First-principles data

Formula & Space group & Case & Functional & Remark & Result \\
\hline
Al$_4$SrO$_7$ & C2/c, #15 & mobile holes (h⁺) & r2SCAN + SOC & - & highest power factor normalised by the relaxation time at 300 K 15 ×10¹⁰ W/(m K² s); highest power factor normalised by the relaxation time at 600 K 20 ×10¹⁰ W/(m K² s); highest power factor normalised by the relaxation time at 900 K 23 ×10¹⁰ W/(m K² s) \\
CrSnO$_4$B & Pnma, #62 & - & r2SCAN+U & without LO-TO splitting & ω$_{max}$(Γ) 1340 cm⁻¹ \\